CoNi2Se4 [C2/m, monoclinic], biaxially strained by -0.5% in the (010) plane; r²SCAN; density of states within about 0.2 eV of the Fermi energy 0.578 states/eV per atom; ΔE vs. the undeformed cell 0.473 meV per atom; average in-plane normal stress (+ tensile, − compressive) -0.784 GPa
Hf2MoPb [P4/mmm, tetragonal]; revTPSS; ΔHf -0.1 eV per atom
K2CeAg2S4 [C2/m, monoclinic], under uniaxial strain of -4.5% in the [001] direction, other dimensions fixed; HSE06; calculated Eg^dir 1.724 eV
PbZnSeTe [P3m1, trigonal]; PBEsol; volume per atom 31 Å^3/atom
Fe3Pb4 [C2/m], on the lattice of Fe3Sn4; PBEsol+DMFT; largest persistent d-electron local moment in the paramagnet 1.698 μB; largest instantaneous d-electron local moment 2.269 μB; m*/m_band 3.721
SnMgSe2 [Pmmn, orthorhombic]; DSH; calculated bandgap 1.3 eV
FeSi2 [P6/mmm, hexagonal]; LDA; density of states within about 0.2 eV of the Fermi energy 0.539 states/eV per atom; avg. Fermi velocity vF 5.215 10⁵ m/s; electron spin polarization in an energy window around EF -27.05 %; maximum local spin moment 2.360 μB; total-energy difference E − E_Cmce 757.2 meV per atom
Ga2AlPAs2 [P3m1, trigonal], at a pressure of 3 GPa; mTASK (remark: doubtful); electron effective mass m* 0.22 m_e
NdBiSbO4I [I4/mmm, tetragonal]; MACE-MPA-0 (machine-learned potential); ΔHf -2.0 eV per atom
ScNiCr2O6 [R3, rhombohedral], uniaxial [11-20] strain of -3.6%; SOGGA; calculated bandgap 0.0 eV
TaGe2 [P6222]; PET-OMAD-S (machine-learned potential); ΔHf -0.3 eV per atom
CdV2O4 [Cmcm, orthorhombic]; r²SCAN (remark: not the ground state; doubtful: it relaxed to a cell whose proportions differ from the given one's by over 8%); longitudinal sound speed in the polycrystalline material 6.459 km s⁻¹; polycrystalline transverse sound velocity 2.670 km s⁻¹; Debye temperature ΘD from the average sound velocity 411.2 K